First-principles data

Al(CH3)2Cp adsorbed on Al/Ir-terminated IrAl(110)
functional: RPBE//rev-vdW-DF2
remark: the same calculation in rev-vdW-DF2 missed its lab check
formation energy (against Al(CH3)2Cp(g)): -1.20 eV
E_form (ref. Al(s), CH₄(g), H₂(g)): 6.62 eV

Si-terminated bare CoSi₂(111) surface (outermost trilayer Si-Co-Si), C atom (bonded to 2 H and O, and to Si of the surface) of intact adsorbed HCHO, surface concentration Γ = 0.91 nm⁻²
functional: RPBE ΔSCF on r2SCAN+rVV10 geometries
remark: not checked against measurements
shift in C 1s binding energy from that of C bonded to 2 H and O in HCHO vapor, after adding the surface's pre-adsorption work function: -4.40 eV

tetragonal (P42/nmc) ZrO2 with Mg on 3.12% of the cation sites and compensating vacancies on 1.56% of the O sites, clamped to the polar phase's (111) plane at -1% biaxial strain, in its own lowest orientation, one quasi-random Zr31MgO63 cell
functional: DFT-PBEsol
remark: the same calculation in r2SCAN+rVV10 missed its lab check
energy referenced to the polar Pca21 film: 11.1 meV per formula unit

H₃O⁺-promoted acid hydrolysis of the Si–N bond at the Si(OH)₂-NH unit of the silicon nitride model ring Si(OH)₂NH(SiH₂NH) in water, 3 additional explicit water molecules, 1 M etchant, associative mechanism
functional: ωB97M-V/C-PCM//B3LYP-D4
remark: this method missed its lab check
Gibbs energy change ΔG for forming the prereaction complex from the separated reactants at 25 °C: -9.1 kJ/mol
G_rel of the 1st TS (forming Si–O bond, 25 °C, zero at separated reactants): -0.3 kJ/mol
ΔG of the first intermediate (adduct) vs. separated reactants at 25 °C: -33.6 kJ/mol
Gibbs free energy change from the separated reactants to the second intermediate, an adduct, at 25 °C: -32.1 kJ/mol
relative Gibbs energy of the post-reaction complex (25 °C, separated reactants as zero): -120.1 kJ/mol

bulk solid phase of SnO₂ (space group P42/mnm), etch reaction SnO2(s) + 4 Hacac(g) → Sn(acac)4(g) + 2 H2O(g)
functional: ωB97M-V//r2SCAN+rVV10
remark: only r2SCAN+rVV10 has a lab check's verdict
ΔE_rxn per atom removed (overall reaction): 1.04 eV

antipolar orthorhombic Pbca ZrO₂ with a silicon cation fraction of 6.25%, polar-phase (111) in-plane lattice, ε∥ = +2%, this phase in its lowest-energy epitaxial orientation, single quasirandom Zr₃₀Si₂O₆₄ supercell
functional: DFT (LDA)
remark: not checked against measurements
pseudocubic lattice parameter, shortest axis: 5.037 Å
median of the three pseudocubic lattice parameters: 5.058 Å
length of the longest pseudocubic cell edge: 5.219 Å

gas-phase reaction TiCp(NMe2)3 → TiCpH(NMe2)2 + MeN=CH2
functional: ωB97M(2)//PBE0-D3(BJ)
remark: not checked against measurements
enthalpy of reaction at 298 K: 173.7 kJ/mol

the reaction RhF6* + AlH2* → RhF5* + AlH2F* on Al/Rh-terminated RhAl(110)
functional: optB88-vdW//rev-vdW-DF2
remark: this method puts whole depositions too far uphill
reaction energy at infinite separation of the adsorbed species: -4.54 eV

gaseous ZrH3(SH), name: trihydrido(sulfanyl)zirconium
functional: binary-encounter-Bethe (BEB) theory on Hartree-Fock orbitals with an ωB97M-V threshold
remark: not checked against measurements; Hartree-Fock's electronic state may differ from DFT's
total ionization cross section at an incident electron energy of 12 eV: 0.303 Å²
total ionization cross section at an incident electron energy of 15 eV: 2.04 Å²
total ionization cross section at an incident electron energy of 20 eV: 4.73 Å²
total ionization cross section at an incident electron energy of 30 eV: 7.72 Å²
total ionization cross section at an incident electron energy of 50 eV: 9.56 Å²
total ionization cross section at an incident electron energy of 70 eV: 9.69 Å²

amorphous InGaZnO_x (In/Ga/Zn molar ratio 2/1/1), O atom (bonded to 3 In at 2.02 to 2.16 Å), quenched structure 7, no defects
functional: DFT-r2SCAN
remark: such values missed their lab check; a learned potential made the glass; the sign means little, as η is near 1
¹⁷O quadrupolar coupling constant C_Q: -4.35 MHz
ηQ: 0.98

BH₂N(C(CH₃)(NCH₃))(CH₃)* → Me-amd* + BH₂* on the Ir(111) surface, Me-amd: N,N'-dimethylacetamidinate
functional: rev-vdW-DF2
remark: this method missed its lab check; only an estimate, as no saddle converged; further bonds break past the saddle
transition-state energy referenced to the vapour-phase reactant: -2.12 eV

bare anatase-phase TiO₂ (101) substrate, surface O atom (bonded to 2 Ti, and to Si of the adsorbate; level with the adsorbate-free surface's top heavy atom) beside reacted SiMe3Cl (split into C3H9Si (on O) and Cl (on Ti)), surface concentration Γ = 0.86 nm⁻²
functional: HSE06 ΔSCF on r2SCAN+rVV10 geometries
remark: its lab check passed, but had no case like this; other products may be lower
O 1s core-electron binding energy (CEBE) from the adsorbate-free substrate's vacuum level on a scale anchored to one measured line: 536.79 eV
O 1s CLS relative to the substrate component: 1.14 eV

oxygen vacancy point defect in non-crystalline In₂O₃, realization no. 2 of the 180-atom cell
functional: DD-PBE0
remark: a learned potential made the glass; not checked against measurements; corrected for the glass's own relaxation
macroscopic migration barrier, highest saddle on the easiest long-range path minus deepest-site energy, q = +2: 0.99 eV

the reaction N2H4* → NH2NH* + H* on Cu(111)
functional: optB88-vdW//rev-vdW-DF2
remark: not checked against measurements
reaction energy at infinite separation of the adsorbed species: 0.12 eV

H₃PO₄-facilitated splitting of the Si–N linkage of Si(NH₂)₂F-NHSiH₃ (a molecular model of silicon nitride) by water in aqueous media, 3 additional explicit water molecules, 1 M etchant, associative mechanism
functional: ωB97M-V/SMD//B3LYP-D4
remark: this method missed its lab check
Gibbs energy change ΔG for forming the prereaction complex from the separated reactants at 25 °C: 15.0 kJ/mol
G_rel of the 1st TS (forming Si–O bond, 25 °C, zero at separated reactants): 23.6 kJ/mol
ΔG of the first intermediate (adduct) vs. separated reactants at 25 °C: -17.5 kJ/mol
G_rel of the 2nd TS (2 H transfers, T = 25 °C, zero at isolated reactants): -2.8 kJ/mol
Gibbs free energy change from the separated reactants to the second intermediate, an adduct, at 25 °C: -58.1 kJ/mol
Gibbs energy of the third activated complex (Si-O bond forming) minus the summed Gibbs energies of the individual reactants at 25 °C: -34.6 kJ/mol

a-InGaZnO₄ (low density, 5.24 g/cc), In atom (with a share of the trapped electrons; neighbours O at 2.16, 2.18 and 2.19 Å; nearest metal Ga at 3.07 Å; 2.86 Å from the defect) at interstitial H (charge -1; as a hydroxyl; nearest metals Zn at 2.4 Å, In at 2.7 Å, Zn at 2.8 Å, In at 2.9 Å and In at 2.9 Å)
functional: HSE06 on r2SCAN geometries
remark: such values missed their lab check, which had only other elements; a learned potential made the glass; it may ionize in a larger cell; metals trap two of the electrons, and in HSE06 such forms are almost never as stable as charge +1
C_Q (e²qQ/h) of ¹¹⁵In: -110 MHz
ηQ: 0.45

HfO₂ (polar orthorhombic, No. 29) doped with Sc and Ta on 12.5% and 12.5% of the cation sites respectively, σ = 0, Hf₂₄Sc₄Ta₄O₆₄ SQS (one configuration), monodomain, direction 1 = longest axis, direction 3 = +P defined from the fluorite structure
functional: DFT-HSE06
remark: not checked against measurements
piezoelectric coefficient e33: -1.36 C m⁻²
piezoelectric coefficient e31: -2.32 C m⁻²
piezoelectric coefficient e32: -1.55 C m⁻²
piezoelectric coefficient e15: -0.42 C m⁻²
piezoelectric coefficient e24: 0.52 C m⁻²

gaseous NC4H8⁻, singlet, anion of: the neutral radical of the pyrrolidino ligand
functional: ωB97X-D3(BJ)
smallest carbon-hydrogen bond distance: 1.104 Å
longest C–H bond length: 1.140 Å
minimum C-C bond length: 1.547 Å
C-C bond length (max.): 1.565 Å
bond distance d(C–N): 1.426 Å

C (carbon) (space group Fd3̄m), Alᵢ, q = -1, defect density 1×10²⁰ cm⁻³, without phonon-carrier scattering
functional: PBEsol (partly with r2SCAN force constants) + T-matrix and Boltzmann transport
remark: the same calculation in r2SCAN missed its lab check on dopants that give free carriers; from a small supercell, whose images affect the defect strongly
relative decrease in lattice thermal conductivity κL at room temperature: 78 %
increase in inverse thermal conductivity at room temperature: 1.5 m K/kW

amorphous InGaZnO_x (In/Ga/Zn molar ratio 1/3/2), O atom (bonded to 2 In and 1 Ga at 1.84 to 2.19 Å), quenched structure 1, no defects
functional: r2SCAN with semicore states
remark: such values missed their lab check; a learned potential made the glass
¹⁷O quadrupolar coupling constant C_Q: 3.75 MHz

non-crystalline Ga₂O₃, O atom (bonded to 3 Ga; 2.85 Å from the defect) at an O vacancy holding one H (charge -1; as H on metal; the missing O was bonded to 3 Ga; nearest metals Ga at 1.8 Å, Ga at 1.9 Å, Ga at 2.4 Å, Ga at 3.3 Å and Ga at 3.6 Å)
functional: LAK on r2SCAN geometries
remark: such values missed their lab check; a learned potential made the glass; metals trap two of the electrons, and in HSE06 such forms are almost never as stable as charge +1
¹⁷O quadrupolar coupling constant C_Q: 4.81 MHz

Y-O bond breaking by H₂O₂(aq), without O-O scission, in Y₂O₃ modeled as an YF₂(H₂O)-OY(OH)₂(H₂O) cluster, with 3 extra explicit water molecules and 1 M etchant, route where the new group first attaches to the metal
functional: r2SCAN-D4/SMD//B3LYP-D4
remark: this method missed its lab check; includes the metal's uptake of water; the metal may hold too few waters; forms with a further bridge, which can be much lower, were left out
Gibbs energy change ΔG for forming the prereaction complex from the separated reactants at 25 °C: -66.1 kJ/mol
relative Gibbs energy of TS1 (Y-O bond forming and H transfer, 25 °C, separated reactants taken as zero): -51.4 kJ/mol
Gibbs free energy change from the separated reactants to the bond-intact intermediate bearing a new non-water ligand on the metal center at 25 °C: -99.3 kJ/mol
Gibbs energy of the second transition state relative to the separated reactants (Y-O forms and Y-O breaks, 25 °C): -67.3 kJ/mol
relative Gibbs energy of the post-reaction complex (25 °C, separated reactants as zero): -65.2 kJ/mol

gaseous ScCl, name: scandium monochloride
functional: binary-encounter-Bethe (BEB) theory on Hartree-Fock orbitals with an ωB97M-V threshold
remark: not checked against measurements; its ionization threshold is unsure; Hartree-Fock's electronic state may differ from DFT's; a ground state's spin is unsure; spin-contaminated
electron-impact ionization rate constant (Maxwellian EEDF, Te = 2 eV): 1.5e-15 m³/s
electron-impact ionization rate constant (Maxwellian EEDF, Te = 3 eV): 6.3e-15 m³/s
electron-impact ionization rate constant (Maxwellian EEDF, Te = 5 eV): 2.4e-14 m³/s
electron-impact ionization rate constant (Maxwellian EEDF, Te = 10 eV): 8.3e-14 m³/s

wurtzite aluminum nitride, Ge_{N}, total magnetization (μB): 0 for q = +5, 1 for q = +4
functional: HISS
remark: one charge is never the lowest (negative U); an unsure charge correction; the carrier changes its orbital on the way; one vibration describes it poorly; such barriers missed their lab check, and real ones can be far lower
Marcus-theory energy barrier to electron capture, initial charge +5: 1.13 eV
hole capture barrier Eb (classical, CCD, initial charge state q = +4): 0.00 eV
Marcus barrier for hole capture in charge state +4: 0.00 eV

Ca₅Si₃ (space group I4/mcm), cell and coordinates from the r²SCAN meta-GGA
functional: DFT-r2SCAN
remark: the structure isn't fully relaxed
a-axis ρ₀λ figure of merit in the constant-mean-free-path approximation: 147 ×10⁻¹⁶ Ω m²
(ρ₀λ)_c, constant mean free path: 155 ×10⁻¹⁶ Ω m²
product of bulk resistivity and electron mean free path ρ0λ (constant λ, conductivity averaged over directions): 150 ×10⁻¹⁶ Ω m²

non-crystalline Ga-Zn oxide of metal composition Ga:Zn = 5:1, Ga atom (bonded to 5 O; 3.34 Å from the defect) at an O vacancy holding one H (charge +1; as H on metal; the missing O was bonded to 3 Ga; nearest metals Ga at 1.8 Å, Ga at 2.2 Å, Ga at 2.4 Å, Ga at 3.3 Å and Ga at 3.5 Å)
functional: DFT-r2SCAN
remark: such values missed their lab check; a learned potential made the glass; the sign means little, as η is near 1
C_Q(⁷¹Ga): 8.9 MHz
ηQ: 0.93

monoclinic Hf₀.₅Zr₀.₅O₂ (P21/c) alloyed with Y and Ta at 3.12% and 3.12% of the metal sites, respectively, fully relaxed Hf₁₅Zr₁₅YTaO₆₄ supercell, one special quasi-random structure
functional: r2SCAN+rVV10
remark: not checked against measurements
mean optical dielectric constant: 4.75

bare (110) face of RuAl, C atom (in C2H5; bonded to 3 H and C, and to Ru of the surface) of reacted ZnEt2 (split into C2H5Zn (on Ru) and C2H5 (on Ru)), surface concentration Γ = 1.00 nm⁻²
functional: PBEsol ΔSCF on r2SCAN+rVV10 geometries
remark: its lab check passed, but had no case like this; other products may be lower
C 1s binding energy (referenced to the Fermi level, calibrated to one measured line): 285.13 eV

amorphous InGaZnO_x (In/Ga/Zn molar ratio 2/2/1), O atom (bonded to 1 In and 2 Ga; 3.40 Å from the defect) at interstitial H (charge -1; as a hydroxyl; nearest metals Zn at 2.3 Å, Ga at 2.4 Å, Ga at 2.4 Å, In at 2.8 Å and In at 2.9 Å)
functional: DFT-r2SCAN
remark: not checked against measurements; a learned potential made the glass; it may ionize in a larger cell; metals trap two of the electrons, and in HSE06 such forms are almost never as stable as charge +1; without the cell's charged background, about 0.2 eV higher per unit of positive charge; with the core hole its sign may differ
initial-state oxygen 1s core-electron binding energy minus its mean value in the film without defects: 0.13 eV
O 1s BE shift (initial state only, same atom, defective minus pristine): -0.15 eV

rutile-structured TiO₂ with 2 lanthanum substituted for titanium and 1 missing oxygen atom per 8 formula units, space group P1, lowest-energy configuration sampled, fully relaxed at zero pressure, a ≤ b in the parent rutile frame
functional: PBEsol on r2SCAN+rVV10 geometries
remark: not checked against measurements; the rutile cell is probably only metastable; the rutile cell is partly reconstructed
mean Born dynamical charge of titanium in the a direction: 4.70 e
average Born effective charge of Ti along the b axis: 4.81 e
mean Ti Born charge Z* parallel to the c axis: 5.53 e
mean Born dynamical charge of lanthanum in the a direction: 4.20 e
average Born effective charge of La along the b axis: 4.40 e
mean La Born charge Z* parallel to the c axis: 4.65 e

B_Al–Sc_Al defect pair at the (101̄0) 180° domain wall in wurtzite AlN, IDB*-type inversion domain wall (zigzag), defect in the 0 charge state at (0.333, 0.667, 0) and (-0.667, -0.333, 0) of the non-polar reference cell, areal defect density 1/93 Å⁻², flat-wall migration
functional: r2SCAN+rVV10
remark: not checked against measurements
overall migration barrier of the domain wall past the defect in the easier direction: 3.300 eV
overall energy barrier for the domain wall to pass the defect, harder direction: 3.300 eV
barrier to domain-wall motion in the defect-free reference, same wall area: 3.109 eV

gaseous ReCl5, name: rhenium pentachloride
functional: binary-encounter-Bethe (BEB) theory on Hartree-Fock orbitals with an ωB97M-V threshold
remark: not checked against measurements; its ionization threshold is unsure; Hartree-Fock's electronic state may differ from DFT's
total ionization cross section at an incident electron energy of 10 eV: 0.0413 Å²
total ionization cross section at an incident electron energy of 12 eV: 0.325 Å²
total ionization cross section at an incident electron energy of 15 eV: 1.92 Å²
total ionization cross section at an incident electron energy of 20 eV: 6.35 Å²
total ionization cross section at an incident electron energy of 30 eV: 12.6 Å²
total ionization cross section at an incident electron energy of 50 eV: 17.7 Å²